When Ir3SbS4 in Cc is calculated with r²SCAN+rVV10, the formation energy is -0.5 eV/atom. When CoO(OH) in Cm is calculated with r²SCAN+U, the formation energy is -1.2 eV/atom. When CsPbO(CO3) in P1 is calculated with r²SCAN, the formation energy is -1.5 eV/atom. When manganese(III) fluoride (MnF3) in C2/c, monoclinic is calculated with r²SCAN+U, the formation energy is -2.8 eV/atom. As measured, MnF3 (C2/c) has a formation enthalpy of -1071 kJ/mol (298.15 K). When Pt2PaY in Amm2, orthorhombic is calculated with r²SCAN, the formation energy is -1.2 eV/atom. When magnesium silver antimonide (MgAgSb) in F-43m, cubic is calculated with r²SCAN, the formation energy is -0.1 eV/atom. We ran r²SCAN on YLuF6 in P-3, trigonal and found that its formation energy is -4.4 eV/atom. When VRuAg2O6 in R-3, rhombohedral is calculated with r²SCAN+U, the formation energy is -1.3 eV/atom.